Relaxed structures from a DFT study of a Ge dangling bond (backed by three Si) near the interface of SiO2 on relaxed Si0.75Ge0.25(001)

They can include metastable forms and reference structures, such as a clean host or a free molecule. Learned potentials proposed many of the starting structures, and made any amorphous part.

A reaction's end (Ge24H5O72Si112, charge +1), relaxed in r2SCAN:
213
Lattice="10.9898 0 0 0 10.9898 0 0.0872 0.6446 30.3031" pbc="T T T"
H 2.712 8.4 0.104
O 3.627 0.264 0.175
O 10.664 5.27 0.164
O 0.025 0.293 0.396
Ge 6.718 1.237 0.519
Ge 1.74 7.313 0.547
O 5.165 9.248 0.507
Si 4.69 4.717 0.688
Si 6.532 6.32 0.688
Si 0.907 1.608 0.776
Si 9.883 10.169 0.815
Si 9.489 4.407 0.877
Si 2.924 0.751 1.566
Si 5.73 8.281 1.718
Si 5.658 2.932 1.905
Si 2.879 5.693 1.891
Si 0.052 8.404 1.915
Si 8.23 0.2 2.069
Si 10.791 2.989 2.194
Si 8.163 5.69 2.236
H 2.269 10.418 2.373
Si 4.21 7.1 3.234
Si 4.239 1.653 3.282
Si 1.441 4.335 3.262
Si 6.947 9.661 3.272
Si 9.65 7.108 3.352
Si 9.52 1.559 3.496
Si 6.934 4.177 3.474
Si 1.306 9.612 3.457
Si 2.804 2.969 4.648
Ge 5.52 11.084 4.615
Ge 0.016 0.17 4.743
Ge 0.043 5.672 4.684
Ge 5.499 5.651 4.692
Si 2.873 8.402 4.705
Si 8.323 8.445 4.739
Si 8.266 2.913 4.894
Ge 6.864 1.49 6.147
Ge 1.464 1.584 6.088
Si 4.125 4.294 6.105
Si 9.678 4.306 6.145
Ge 6.939 7.037 6.097
Ge 1.432 7.063 6.106
Si 4.158 9.79 6.097
Si 9.645 9.772 6.158
Si 2.813 0.166 7.474
Si 0.056 2.937 7.48
Si 5.491 2.923 7.479
Si 2.789 5.658 7.486
Si 8.307 5.662 7.496
Si 0.041 8.428 7.503
Si 5.535 8.433 7.456
Si 8.292 11.142 7.513
Si 4.141 1.561 8.844
Si 9.664 1.562 8.827
Si 1.428 4.283 8.836
Si 6.926 4.265 8.817
Si 4.156 7.064 8.807
Si 9.643 7.056 8.846
Si 1.444 9.784 8.838
Si 6.914 9.771 8.833
Si 2.802 2.943 10.199
Si 8.314 2.928 10.19
Ge 11.004 5.635 10.205
Ge 5.518 5.654 10.177
Si 2.816 8.421 10.201
Si 8.275 8.432 10.191
Ge 0.047 11.16 10.216
Ge 5.537 11.162 10.212
Ge 1.451 1.595 11.632
Ge 6.953 1.583 11.625
Si 4.147 4.287 11.587
Si 9.638 4.261 11.614
Ge 1.435 7.021 11.594
Ge 6.907 7.057 11.597
Si 4.167 9.775 11.594
Si 9.625 9.773 11.567
Si 8.276 5.646 12.947
Si 10.969 8.387 12.897
Si 0.042 2.962 13.018
Si 5.55 3.002 12.966
Si 2.784 5.601 12.991
Si 5.501 8.414 12.986
Si 8.329 11.148 12.979
Si 2.856 11.17 12.958
Si 1.373 9.776 14.143
Si 4.254 1.589 14.303
Si 9.655 1.588 14.338
Si 4.079 7.038 14.314
Si 9.652 6.975 14.289
Si 6.967 9.735 14.294
Si 1.441 4.265 14.439
Si 6.872 4.401 14.366
Si 8.284 3.015 15.634
Si 2.643 8.413 15.561
Ge 0.073 11.133 15.637
Si 2.827 2.82 15.75
Si 8.337 8.369 15.65
Ge 5.675 11.165 15.663
Ge 0.059 5.717 15.813
Ge 5.462 5.806 15.796
Ge 3.745 10.137 16.706
Si 2.007 0.813 16.842
Si 10.114 9.336 16.853
Si 7.107 1.575 17.007
Si 0.876 7.697 16.961
Si 4.199 4.231 17.086
Si 6.884 7.248 17.141
Ge 9.744 4.132 17.182
H 10.752 3.067 17.63
O 8.355 0.958 17.908
O 7.516 6.112 18.113
O 3.256 5.067 18.184
O 6.311 8.399 18.176
H 3.932 9.732 18.156
Si 5.465 2.616 18.279
O 9.726 9.762 18.404
O 1.833 0.666 18.504
O 1.112 7.593 18.607
O 4.33 1.496 18.681
Si 8.724 5.418 18.927
Si 8.832 10.935 19.074
O 0.845 5.108 19.305
Si 2.887 1.503 19.413
O 2.216 2.952 19.379
Si 2.339 4.529 19.411
O 9.744 6.592 19.423
Si 0.355 6.612 19.649
Si 6.448 9.065 19.65
O 6.099 3.113 19.685
O 7.47 10.309 19.683
O 9.707 0.716 20.213
O 4.994 9.592 20.166
O 8.073 4.734 20.251
Si 6.624 4.199 20.741
O 2.947 4.914 20.848
O 5.524 5.38 20.825
O 3.792 7.373 20.845
O 6.974 7.987 20.756
O 3.13 1.06 20.934
O 0.746 6.937 21.175
Si 4.102 5.883 21.386
Si 4.175 8.853 21.364
Si 10.252 11.316 21.693
O 2.845 9.638 21.816
O 9.92 9.746 21.862
O 0.849 0.48 21.957
Si 2.431 11.184 22.099
O 6.793 3.451 22.154
Si 6.711 8.026 22.361
O 5.237 8.68 22.601
Si 0.414 6.646 22.724
O 9.463 1.17 22.82
O 6.823 6.528 22.932
O 4.039 5.858 22.995
O 10.895 5.149 23.083
O 10.098 7.494 23.11
O 7.804 8.911 23.138
Si 9.413 8.931 23.149
O 2.997 0.573 23.564
O 1.727 6.972 23.621
O 5.015 2.21 23.715
Si 6.362 3.083 23.661
Si 9.088 1.855 24.234
Si 3.083 6.312 24.218
O 7.52 2.178 24.305
O 9.942 3.194 24.414
Si 10.023 4.789 24.404
Si 7.009 5.859 24.391
O 6.17 4.474 24.479
O 8.565 5.473 24.523
O 9.871 9.558 24.532
Si 3.954 1.37 24.592
O 2.783 5.003 25.102
O 3.858 7.388 25.145
O 3.038 2.409 25.42
O 9.416 0.923 25.506
O 6.464 6.923 25.499
O 10.815 5.283 25.725
O 4.696 11.409 25.69
Si 10.086 10.486 25.789
O 0.698 10.613 26
Si 3.145 3.84 26.142
Si 5.096 7.501 26.185
O 5.198 9.039 26.68
O 4.578 4.034 26.868
Si 4.532 10.477 27.01
O 9.427 9.82 27.118
Si 10.533 5.195 27.3
O 2.952 10.366 27.35
O 2.111 3.877 27.36
Si 1.436 10.87 27.412
O 4.825 6.588 27.5
O 9.046 5.737 27.668
O 1.234 1.432 27.766
O 10.632 3.655 27.847
Si 5.112 5.068 27.982
O 0.643 6.16 28.023
O 6.688 4.731 28.121
Si 1.08 2.97 28.17
O 5.204 11.081 28.384
O 0.655 9.993 28.534
Si 10.078 9.539 28.563
Si 7.929 5.49 28.803
O 10.087 8 29.022
O 4.415 4.902 29.442
Si 0.315 6.979 29.381
O 7.352 6.865 29.489
H 7.571 2.43 29.633
O 1.398 3.089 29.749
O 9.274 10.36 29.703
O 8.573 4.549 29.977
Si 5.18 11.3 30

A reaction's end (Ge24H5O72Si112, charge +1), relaxed in r2SCAN:
213
Lattice="10.9898 0 0 0 10.9898 0 0.0872 0.6446 30.3031" pbc="T T T"
O 10.662 5.254 0.141
H 2.783 8.316 0.072
O 5.584 9.185 0.201
O 10.946 0.355 0.283
O 3.613 10.817 0.442
Ge 6.633 1.275 0.507
Ge 1.724 7.322 0.536
Si 4.683 4.716 0.707
Si 6.61 6.231 0.703
Si 1.002 1.503 0.81
Si 9.88 10.192 0.759
Si 9.535 4.349 0.877
Si 6.083 8.37 1.5
Si 2.777 0.355 1.791
Si 5.595 2.921 1.933
Si 2.807 5.643 1.862
Si 0.11 8.497 1.917
Si 8.223 0.241 2.011
Si 10.84 2.927 2.17
Si 8.235 5.643 2.261
H 4.769 7.841 2.413
Si 1.53 9.822 3.236
Si 4.146 1.608 3.254
Si 1.417 4.295 3.284
Si 9.698 7.145 3.317
Si 6.981 9.72 3.276
Si 9.532 1.547 3.483
Si 6.931 4.152 3.466
Si 3.97 6.882 3.467
Ge 5.485 0.117 4.603
Ge 0.06 0.132 4.673
Si 2.795 2.946 4.665
Ge 5.528 5.599 4.747
Ge 0.037 5.68 4.677
Si 8.341 8.444 4.716
Si 2.776 8.465 4.719
Si 8.27 2.895 4.885
Ge 6.865 1.476 6.139
Ge 1.431 1.57 6.08
Si 4.109 4.26 6.133
Si 9.669 4.306 6.133
Ge 1.409 7.063 6.118
Ge 6.945 7.059 6.095
Si 4.159 9.778 6.092
Si 9.673 9.781 6.122
Si 2.803 0.162 7.462
Si 0.045 2.936 7.476
Si 5.492 2.898 7.49
Si 2.784 5.661 7.485
Si 8.3 5.66 7.49
Si 5.53 8.434 7.459
Si 11.01 8.426 7.508
Si 8.306 11.131 7.492
Si 4.13 1.545 8.845
Si 9.656 1.559 8.82
Si 1.421 4.279 8.831
Si 6.92 4.261 8.814
Si 4.153 7.059 8.808
Si 9.631 7.051 8.849
Si 1.438 9.779 8.832
Si 6.921 9.771 8.823
Si 2.796 2.938 10.196
Si 8.309 2.924 10.187
Ge 5.513 5.648 10.177
Ge 10.999 5.631 10.203
Si 2.81 8.419 10.198
Si 8.268 8.428 10.193
Ge 0.043 11.159 10.21
Ge 5.535 11.154 10.208
Ge 1.445 1.592 11.63
Ge 6.945 1.582 11.621
Si 4.14 4.283 11.585
Si 9.633 4.257 11.612
Ge 1.43 7.019 11.592
Ge 6.901 7.055 11.598
Si 4.163 9.771 11.592
Si 9.622 9.772 11.564
Si 8.273 5.644 12.945
Si 10.965 8.386 12.896
Si 0.037 2.959 13.017
Si 5.544 3 12.965
Si 2.779 5.6 12.99
Si 5.495 8.412 12.988
Si 8.325 11.148 12.975
Si 2.852 11.168 12.956
Si 1.37 9.773 14.143
Si 4.248 1.589 14.301
Si 9.65 1.586 14.338
Si 4.075 7.036 14.316
Si 9.648 6.973 14.289
Si 6.962 9.736 14.292
Si 1.435 4.265 14.437
Si 6.869 4.4 14.364
Si 8.283 3.018 15.633
Si 2.639 8.413 15.565
Si 8.332 8.37 15.647
Ge 0.069 11.131 15.635
Si 2.822 2.822 15.748
Ge 5.671 11.167 15.662
Ge 0.057 5.718 15.815
Ge 5.462 5.805 15.796
Ge 3.742 10.139 16.707
Si 2.003 0.816 16.838
Si 10.111 9.333 16.85
Si 7.104 1.579 17.004
Si 0.874 7.697 16.969
Si 4.196 4.233 17.085
Si 6.882 7.249 17.143
Ge 9.744 4.133 17.183
H 10.752 3.067 17.629
O 8.355 0.955 17.894
O 7.527 6.119 18.112
O 3.265 5.075 18.189
O 6.302 8.394 18.181
H 3.93 9.738 18.158
Si 5.462 2.621 18.277
O 9.715 9.754 18.4
O 1.83 0.674 18.5
O 1.109 7.596 18.616
O 4.333 1.493 18.677
Si 8.729 5.42 18.93
Si 8.823 10.932 19.062
O 0.857 5.111 19.315
Si 2.888 1.506 19.408
O 2.227 2.959 19.375
Si 2.351 4.534 19.418
O 9.75 6.588 19.439
O 6.078 3.134 19.686
Si 0.361 6.612 19.664
Si 6.444 9.065 19.652
O 7.457 10.316 19.671
O 9.7 0.713 20.198
O 8.07 4.734 20.249
O 4.991 9.587 20.177
Si 6.616 4.216 20.74
O 5.529 5.409 20.83
O 6.985 7.995 20.76
O 3.127 1.06 20.928
O 2.96 4.913 20.857
O 3.777 7.381 20.879
O 0.757 6.932 21.191
Si 4.105 5.89 21.405
Si 4.18 8.86 21.387
Si 10.244 11.297 21.674
O 2.859 9.655 21.848
O 9.933 9.72 21.827
O 0.838 0.482 21.94
Si 2.42 11.2 22.098
O 6.776 3.471 22.154
Si 6.731 8.03 22.366
O 5.256 8.68 22.612
Si 0.441 6.654 22.746
O 9.428 1.12 22.804
O 6.859 6.532 22.938
O 4.051 5.852 23.017
O 10.94 5.156 23.125
O 10.121 7.497 23.129
O 7.827 8.916 23.141
Si 9.436 8.934 23.137
O 2.96 0.626 23.561
O 1.757 7.001 23.635
O 4.971 2.275 23.721
Si 6.346 3.104 23.66
Si 9.041 1.831 24.2
Si 3.109 6.339 24.241
O 7.47 2.139 24.275
O 9.882 3.18 24.331
Si 10.042 4.764 24.419
Si 7.058 5.88 24.404
O 6.225 4.491 24.498
O 9.914 9.595 24.497
Si 3.92 1.414 24.59
O 8.618 5.517 24.558
O 2.786 5.05 25.147
O 3.904 7.413 25.154
O 3.018 2.45 25.435
O 9.364 0.929 25.497
O 6.51 6.957 25.5
O 4.654 11.427 25.668
O 10.854 5.129 25.768
Si 10.071 10.51 25.775
O 0.671 10.694 26.003
Si 3.157 3.873 26.167
Si 5.146 7.536 26.192
O 5.244 9.079 26.689
O 4.606 4.065 26.861
Si 4.497 10.49 26.985
O 9.419 9.803 27.087
Si 10.594 5.103 27.347
O 2.923 10.252 27.275
O 2.165 3.895 27.42
Si 1.446 10.855 27.406
O 4.894 6.615 27.506
O 9.097 5.634 27.69
O 1.391 1.414 27.814
O 10.729 3.597 27.981
Si 5.15 5.087 27.981
O 0.676 6.136 28.018
O 6.713 4.692 28.122
Si 1.202 2.938 28.261
O 5.057 11.196 28.362
Si 10.066 9.516 28.534
O 0.637 9.99 28.516
Si 7.97 5.412 28.814
O 10.092 7.973 28.974
O 4.447 4.945 29.444
Si 0.321 6.964 29.363
O 7.396 6.791 29.498
H 7.464 2.456 29.603
O 9.249 10.318 29.679
O 1.596 3.016 29.825
O 8.59 4.479 30.005
Si 5.141 11.294 29.988

A reaction's end (Ge24H5O72Si112, charge +1), relaxed in r2SCAN:
213
Lattice="10.9898 0 0 0 10.9898 0 0.0872 0.6446 30.3031" pbc="T T T"
H 2.758 8.324 0.035
O 10.667 5.224 0.104
O 10.924 0.376 0.291
O 5.262 9.124 0.415
O 3.521 10.976 0.364
Ge 6.627 1.178 0.503
Ge 1.71 7.329 0.51
Si 4.385 4.442 0.73
Si 0.974 1.528 0.827
H 5.573 5.582 0.823
Si 6.922 6.529 0.774
Si 9.875 10.195 0.766
Si 9.56 4.342 0.893
Si 5.764 8.313 1.749
Si 2.749 0.394 1.79
Si 5.607 2.839 1.927
Si 2.782 5.711 1.91
Si 0.124 8.511 1.912
Si 8.218 0.21 2.035
Si 10.844 2.942 2.197
Si 8.337 5.64 2.318
Si 4.218 7.087 3.208
Si 1.549 9.831 3.23
Si 4.143 1.592 3.282
Si 1.418 4.325 3.31
Si 6.954 9.706 3.298
Si 6.907 4.177 3.435
Si 9.745 7.183 3.365
Si 9.525 1.548 3.484
Ge 5.508 0.128 4.633
Si 2.868 8.456 4.626
Ge 0.071 0.141 4.668
Si 2.808 2.968 4.672
Ge 0.065 5.706 4.719
Ge 5.506 5.658 4.678
Si 8.342 8.463 4.735
Si 8.263 2.92 4.861
Ge 6.877 1.508 6.143
Ge 1.44 1.581 6.075
Si 4.136 4.302 6.104
Si 9.668 4.319 6.129
Ge 6.95 7.05 6.081
Ge 1.487 7.106 6.083
Si 4.162 9.78 6.08
Si 9.689 9.797 6.123
Si 5.542 8.439 7.446
Si 2.813 0.168 7.453
Si 8.32 0.162 7.488
Si 0.05 2.947 7.467
Si 5.503 2.933 7.478
Si 2.808 5.681 7.474
Si 8.306 5.671 7.489
Si 0.061 8.439 7.483
Si 4.143 1.564 8.827
Si 9.669 1.573 8.822
Si 1.434 4.297 8.813
Si 6.931 4.276 8.818
Si 4.171 7.072 8.807
Si 9.657 7.067 8.826
Si 1.451 9.793 8.83
Si 6.931 9.783 8.809
Si 8.319 2.935 10.187
Si 2.805 2.951 10.182
Ge 11.012 5.643 10.191
Ge 5.526 5.663 10.18
Si 2.824 8.431 10.194
Si 8.287 8.442 10.175
Ge 0.054 11.17 10.209
Ge 5.546 11.167 10.194
Ge 1.458 1.605 11.623
Ge 6.955 1.588 11.617
Si 4.149 4.292 11.58
Si 9.646 4.27 11.605
Ge 1.441 7.029 11.587
Ge 6.92 7.069 11.59
Si 4.176 9.784 11.585
Si 9.632 9.781 11.559
Si 8.285 5.654 12.941
Si 10.975 8.394 12.893
Si 0.047 2.969 13.012
Si 5.553 3.007 12.96
Si 2.788 5.608 12.986
Si 5.508 8.422 12.981
Si 2.863 11.177 12.95
Si 8.334 11.153 12.973
Si 1.381 9.781 14.139
Si 4.257 1.596 14.298
Si 9.66 1.593 14.334
Si 4.086 7.044 14.311
Si 9.658 6.981 14.289
Si 6.973 9.741 14.291
Si 1.443 4.271 14.435
Si 6.879 4.407 14.359
Si 8.288 3.02 15.631
Si 2.648 8.418 15.563
Ge 0.079 11.137 15.633
Si 2.827 2.824 15.745
Si 8.338 8.372 15.651
Ge 5.679 11.172 15.658
Ge 0.065 5.723 15.816
Ge 5.469 5.809 15.793
Ge 3.752 10.143 16.706
Si 2.012 0.817 16.841
Si 10.119 9.337 16.847
Si 7.108 1.581 17.004
Si 0.882 7.7 16.97
Si 4.2 4.233 17.079
Si 6.888 7.246 17.149
Ge 9.75 4.134 17.182
H 10.759 3.068 17.627
O 8.356 0.958 17.901
O 7.528 6.109 18.115
O 3.268 5.074 18.185
O 6.312 8.385 18.197
H 3.946 9.741 18.156
Si 5.462 2.621 18.275
O 9.724 9.758 18.398
O 1.837 0.672 18.504
O 1.111 7.599 18.62
O 4.338 1.495 18.694
Si 8.732 5.414 18.934
Si 8.83 10.932 19.063
O 0.86 5.112 19.312
Si 2.89 1.506 19.417
O 2.228 2.959 19.377
Si 2.354 4.535 19.413
O 9.75 6.587 19.439
O 6.082 3.143 19.678
Si 0.361 6.611 19.663
Si 6.452 9.063 19.664
O 7.468 10.311 19.679
O 9.709 0.707 20.202
O 4.998 9.591 20.184
O 8.075 4.733 20.258
Si 6.62 4.211 20.743
O 5.537 5.406 20.849
O 6.987 8.001 20.785
O 3.113 1.066 20.943
O 2.965 4.915 20.851
O 3.789 7.382 20.882
O 0.75 6.921 21.196
Si 4.107 5.889 21.407
Si 4.182 8.863 21.39
Si 10.241 11.286 21.68
O 2.853 9.649 21.841
O 9.924 9.709 21.831
O 0.832 0.47 21.964
Si 2.417 11.192 22.11
O 6.77 3.449 22.151
Si 6.723 8.042 22.389
O 5.248 8.695 22.626
Si 0.419 6.637 22.746
O 9.414 1.105 22.805
O 4.035 5.85 23.018
O 6.831 6.545 22.969
O 10.911 5.14 23.123
O 10.096 7.48 23.125
Si 9.432 8.926 23.145
O 7.822 8.921 23.169
O 2.961 0.594 23.58
O 1.73 6.977 23.645
O 4.968 2.236 23.727
Si 6.334 3.08 23.655
Si 9.031 1.815 24.202
Si 3.085 6.315 24.241
O 7.463 2.13 24.281
O 9.876 3.161 24.338
Si 10.015 4.747 24.418
Si 7.025 5.858 24.417
O 6.192 4.469 24.486
O 9.943 9.579 24.5
Si 3.925 1.38 24.609
O 8.584 5.486 24.56
O 2.772 5.013 25.134
O 3.872 7.383 25.17
O 9.349 0.908 25.495
O 3.024 2.42 25.454
O 6.471 6.899 25.545
O 4.659 11.409 25.704
O 10.817 5.123 25.769
Si 10.072 10.499 25.779
O 0.667 10.705 26.02
Si 3.153 3.851 26.168
Si 5.106 7.504 26.213
O 5.223 9.046 26.693
O 4.609 4.062 26.856
Si 4.492 10.459 27.015
O 9.417 9.792 27.088
Si 10.566 5.098 27.349
O 2.912 10.25 27.294
O 2.167 3.887 27.426
Si 1.439 10.859 27.424
O 4.825 6.61 27.546
O 9.062 5.609 27.714
O 1.384 1.415 27.839
O 10.722 3.597 27.986
Si 5.092 5.082 28.002
O 0.651 6.144 27.991
O 6.653 4.752 28.236
Si 1.196 2.943 28.274
O 5.071 11.092 28.416
Si 10.057 9.515 28.54
O 0.627 9.988 28.528
Si 7.956 5.44 28.866
O 10.076 7.97 28.978
Si 0.312 6.961 29.348
O 4.319 4.881 29.43
O 7.454 6.874 29.527
H 7.423 2.396 29.593
O 9.241 10.318 29.685
O 1.578 3.039 29.84
Si 5.066 11.224 30.046
O 8.549 4.504 30.062

A reaction's end (Ge24H5O72Si112, charge +1), relaxed in HSE06:
213
Lattice="10.9898 0 0 0 10.9898 0 0.0872 0.6446 30.3031" pbc="T T T"
H 2.704 8.39 0.115
O 3.627 0.237 0.214
O 10.629 5.298 0.189
O 0.027 0.276 0.437
Ge 6.711 1.227 0.528
O 5.175 9.228 0.508
Ge 1.729 7.306 0.56
Si 4.688 4.723 0.712
Si 6.534 6.311 0.722
Si 0.905 1.597 0.781
Si 9.882 10.158 0.845
Si 9.478 4.41 0.902
Si 2.919 0.747 1.587
Si 5.728 8.275 1.73
Si 5.652 2.927 1.913
Si 2.873 5.693 1.908
Si 0.048 8.395 1.938
Si 8.224 0.199 2.083
Si 10.796 2.99 2.195
Si 8.158 5.682 2.268
H 2.264 10.409 2.391
Si 4.203 7.103 3.242
Si 4.233 1.657 3.297
Si 1.44 4.331 3.274
Si 6.944 9.658 3.282
Si 9.644 7.107 3.371
Si 9.517 1.564 3.498
Si 6.924 4.166 3.487
Si 1.305 9.611 3.47
Ge 5.515 11.082 4.621
Ge 10.999 0.173 4.75
Si 2.801 2.972 4.659
Ge 5.491 5.65 4.696
Ge 0.039 5.668 4.694
Si 2.872 8.402 4.716
Si 8.318 8.446 4.75
Si 8.264 2.911 4.902
Ge 1.46 1.584 6.095
Si 4.119 4.295 6.113
Ge 6.933 7.035 6.102
Ge 1.43 7.061 6.113
Si 4.154 9.79 6.105
Ge 6.86 1.487 6.153
Si 9.673 4.303 6.152
Si 9.641 9.774 6.163
Si 2.81 0.166 7.479
Si 0.051 2.936 7.485
Si 5.487 2.924 7.481
Si 2.786 5.657 7.492
Si 8.303 5.661 7.499
Si 0.037 8.429 7.505
Si 5.531 8.432 7.459
Si 8.29 11.139 7.518
Si 4.138 1.562 8.843
Si 9.66 1.562 8.826
Si 1.425 4.281 8.837
Si 6.923 4.264 8.816
Si 4.152 7.065 8.808
Si 9.639 7.058 8.844
Si 1.441 9.783 8.837
Si 6.911 9.768 8.832
Si 2.8 2.943 10.197
Si 8.312 2.929 10.185
Ge 11.001 5.636 10.201
Ge 5.516 5.655 10.174
Si 2.814 8.422 10.198
Si 8.272 8.431 10.189
Ge 0.046 11.161 10.214
Ge 5.534 11.162 10.208
Ge 1.451 1.595 11.63
Ge 6.951 1.583 11.619
Si 4.145 4.288 11.581
Si 9.635 4.262 11.608
Ge 1.434 7.023 11.59
Ge 6.905 7.058 11.595
Si 4.164 9.776 11.589
Si 9.624 9.772 11.559
Si 8.276 5.645 12.94
Si 10.967 8.39 12.889
Si 0.04 2.966 13.009
Si 5.548 3.004 12.956
Si 2.785 5.602 12.983
Si 5.497 8.417 12.981
Si 8.331 11.147 12.968
Si 2.858 11.169 12.954
Si 1.373 9.775 14.134
Si 4.255 1.591 14.291
Si 9.653 1.589 14.323
Si 4.075 7.042 14.306
Si 9.651 6.978 14.277
Si 6.969 9.736 14.28
Si 1.44 4.268 14.425
Si 6.873 4.397 14.355
Si 8.287 3.012 15.621
Si 2.637 8.415 15.553
Si 8.338 8.372 15.634
Ge 0.077 11.139 15.617
Ge 5.681 11.171 15.647
Si 2.828 2.824 15.729
Ge 0.056 5.721 15.796
Ge 5.465 5.806 15.78
Ge 3.747 10.144 16.686
Si 2.014 0.822 16.82
Si 10.115 9.344 16.833
Si 7.11 1.579 17
Si 0.868 7.699 16.951
Si 4.197 4.23 17.066
Si 6.893 7.243 17.125
Ge 9.755 4.124 17.162
H 10.766 3.058 17.604
O 8.344 0.968 17.918
O 7.541 6.104 18.076
H 3.938 9.74 18.137
O 3.264 5.063 18.169
O 6.319 8.381 18.167
Si 5.459 2.62 18.255
O 9.727 9.776 18.378
O 1.836 0.684 18.479
O 4.328 1.494 18.641
O 1.091 7.587 18.597
Si 8.728 5.4 18.909
Si 8.832 10.934 19.066
O 0.859 5.105 19.293
Si 2.895 1.507 19.39
O 2.235 2.958 19.374
Si 2.353 4.532 19.4
O 9.744 6.564 19.426
Si 0.353 6.599 19.643
Si 6.454 9.05 19.637
O 6.064 3.121 19.67
O 7.478 10.289 19.668
O 5 9.578 20.145
O 9.705 0.701 20.213
O 8.059 4.711 20.217
Si 6.616 4.187 20.727
O 6.973 7.98 20.748
O 2.959 4.924 20.833
O 5.529 5.374 20.845
O 3.154 1.06 20.906
O 3.805 7.375 20.864
O 0.737 6.925 21.17
Si 4.108 5.883 21.394
Si 4.19 8.861 21.359
Si 10.277 11.333 21.69
O 2.869 9.655 21.811
O 0.876 0.501 21.921
O 9.956 9.772 21.905
O 6.799 3.429 22.131
Si 2.453 11.202 22.08
Si 6.718 8.036 22.351
O 5.254 8.704 22.59
Si 0.419 6.655 22.724
O 9.512 1.21 22.812
O 6.817 6.546 22.939
O 4.027 5.848 23.001
O 10.896 5.165 23.101
O 10.118 7.515 23.117
O 7.816 8.92 23.11
Si 9.42 8.941 23.164
O 3.005 0.6 23.547
Si 6.384 3.072 23.642
O 1.734 6.979 23.615
O 5.046 2.191 23.713
Si 9.116 1.872 24.227
Si 3.08 6.316 24.223
O 7.545 2.174 24.284
O 9.945 3.219 24.431
Si 10.021 4.811 24.419
Si 7.009 5.862 24.386
O 6.193 4.465 24.454
O 8.566 5.497 24.52
Si 3.967 1.377 24.585
O 9.817 9.538 24.576
O 2.772 5.018 25.117
O 3.861 7.386 25.148
O 3.069 2.434 25.405
O 9.442 0.936 25.494
O 6.454 6.909 25.502
O 10.796 5.301 25.748
O 4.678 11.408 25.695
Si 10.072 10.49 25.804
O 0.686 10.581 26.003
Si 3.148 3.853 26.147
Si 5.096 7.504 26.188
O 5.201 9.043 26.671
O 4.57 4.066 26.885
Si 4.521 10.472 27.011
O 9.408 9.867 27.148
Si 10.522 5.182 27.32
O 2.942 10.341 27.34
O 2.109 3.86 27.359
Si 1.431 10.852 27.405
O 4.833 6.608 27.513
O 1.241 1.419 27.736
O 9.039 5.713 27.704
O 10.633 3.636 27.84
Si 5.105 5.09 28.003
O 0.632 6.135 28.054
Si 1.078 2.949 28.159
O 6.674 4.735 28.156
O 5.177 11.072 28.394
O 0.65 10.001 28.542
Si 10.075 9.552 28.576
Si 7.922 5.48 28.838
O 10.088 8.006 29
Si 0.297 6.979 29.392
O 4.407 4.936 29.462
O 7.355 6.854 29.528
H 7.56 2.422 29.639
O 1.388 3.049 29.739
O 9.278 10.35 29.735
O 8.563 4.537 30.01
Si 5.171 11.282 30.011
